With r²SCAN, we obtain for an O atom (bonded to 1 In and 2 Ga; 3.88 Å from the defect) at an O vacancy (charge +2; the missing O was bonded to 3 Ga; nearest metals Ga at 1.6 Å, Ga at 2.3 Å, Ga at 3.0 Å, Ga at 3.2 Å and Ga at 3.3 Å) in amorphous In-Ga-Zn oxide (In:Ga:Zn = 1:4:1) (remark: not checked against measurements; a learned potential made the glass; includes a lasting rearrangement of the glass; without the cell's charged background, about 0.2 eV higher per unit of positive charge; with the core hole its sign may differ) an initial-state ΔBE(O 1s) vs. the O mean in the defect-free film of 0.49 eV and an O 1s binding energy shift in the initial-state approximation, relative to the same atom without the defect of 0.02 eV.
Calculations on an O atom (bonded to 2 In and 2 Zn; 3.02 Å from the defect) at an O vacancy (charge +2; the missing O was bonded to 3 In and 1 Zn; nearest metals In at 2.2 Å, Zn at 2.2 Å, In at 2.5 Å, In at 2.5 Å and Zn at 3.2 Å) in amorphous In-Zn-O with In:Zn = 1:2 with r²SCAN (remark: not checked against measurements; a learned potential made the glass; includes a lasting rearrangement of the glass; without the cell's charged background, about 0.2 eV higher per unit of positive charge; with the core hole its sign may differ) yield an initial-state ΔBE(O 1s) vs. the O mean in the defect-free film of -0.30 eV and an O 1s binding energy shift in the initial-state approximation, relative to the same atom without the defect of 0.27 eV.
Calculations on an O atom (bonded to 2 Ga and 1 Zn; 3.20 Å from the defect) at interstitial H (charge +1; as a hydroxyl; nearest metals Zn at 2.4 Å, Ga at 2.5 Å, Ga at 2.8 Å, Ga at 2.8 Å and Ga at 2.9 Å) in amorphous Ga-Zn-O with Ga:Zn = 2:1 with r²SCAN (remark: not checked against measurements; a learned potential made the glass; includes a lasting rearrangement of the glass; without the cell's charged background, about 0.2 eV higher per unit of positive charge; with the core hole its sign may differ) yield an initial-state ΔBE(O 1s) vs. the O mean in the defect-free film of 0.74 eV and an O 1s binding energy shift in the initial-state approximation, relative to the same atom without the defect of -0.02 eV.
With r²SCAN, we obtain for an O atom (bonded to 2 In and 1 Ga; 2.55 Å from the defect) at an O vacancy (charge +2; the missing O was bonded to 1 In and 2 Ga; nearest metals In at 2.2 Å, Ga at 2.4 Å, Ga at 2.8 Å, In at 2.9 Å and In at 3.4 Å) in amorphous In-Ga oxide (In:Ga = 1:1) (remark: not checked against measurements; a learned potential made the glass; includes a lasting rearrangement of the glass; without the cell's charged background, about 0.2 eV higher per unit of positive charge; with the core hole its sign may differ) an initial-state ΔBE(O 1s) vs. the O mean in the defect-free film of 0.01 eV and an O 1s binding energy shift in the initial-state approximation, relative to the same atom without the defect of 0.28 eV.